Task: estimate the a learned potential, in random cells that it relaxed and DFT didn't result for CdZnTeS in P3m1 (pair: Cd Zn).
Answer: chemical ordering energy from an ML potential on its own optimized structures, without DFT reoptimization 38 meV atom⁻¹

Task: estimate the a learned potential, in random cells that it relaxed and DFT didn't result for Ni2PdSn4 in R-3m (pair: Ni Pd).
Answer: chemical ordering energy from an ML potential on its own optimized structures, without DFT reoptimization 18 meV atom⁻¹

Q: What does a learned potential, in random cells that it relaxed and DFT didn't give for Co3RuB5 in Cmcm (pair: Co Ru)?
A: The chemical ordering energy from an ML potential on its own optimized structures, without DFT reoptimization is 14 meV atom⁻¹.

Q: What does a learned potential, in random cells that it relaxed and DFT didn't give for BaPb14Ti16SnO48 in P4mm (pair: Pb Sn)?
A: The chemical ordering energy from an ML potential on its own optimized structures, without DFT reoptimization is 0.0 meV atom⁻¹.